Calculated properties

Task: estimate the DFT-r2SCAN result for Rh on Ca's site in CaF2 (Fm-3m).
Answer: d_min(Rh–Ca), q = -5 2.58 Å and distance of the Rh atom from the lattice site, charge -5 1.26 Å